When Zr2V2SnGe (space group Imma) is calculated with PBEsol, the average distance from Ge to its 9 nearest neighbors is 2.721 Å.
We ran r2SCAN on Hf$_{2}$SiGe (space group Pmn2$_{1}$) and found that its average distance from Ge to its 9 nearest neighbors is 2.726 Å.